Calculated properties

Q: What does DFT-r2SCAN give for Er2Ru3Ge5 [Ibam]?
A: The DOS(EF) is 0.14 per eV per atom.

Task: estimate the DFT-r2SCAN result for Ag2ZrSeS2 [C2/m, No. 12].
Answer: hole effective mass at 7° from the c axis 0.41 m₀, mh* (∥ b) 1.1 m₀ and effective mass of holes at 7° to the bc-plane normal 3.0 m₀

Task: estimate the DFT-r2SCAN result for Mg2AgAu4In [R-3m, No. 166].
Answer: mean atoms-in-molecules (AIM) basin volume for Mg 5.8 Å^3, mean atoms-in-molecules (AIM) basin volume for Ag 16.9 Å^3, mean atoms-in-molecules (AIM) basin volume for Au 24.7 Å^3 and mean atoms-in-molecules (AIM) basin volume for In 16.8 Å^3

Q: What does r²SCAN+rVV10 give for BaPb2Cl6 [P-31m]?
A: The mh (∥ ab) is 2.1 m₀ and the effective mass of holes in the c direction is 1.6 m₀.